TM run on monoclinic Pd10ScLaGe4 (C2/m) (remark: doubtful: it includes the strain energy of another functional's geometry) finished: excess enthalpy over a mechanical mixture of Immm ScPd5Ge2 and Immm LaPd5Ge2 = 4.776 meV per atom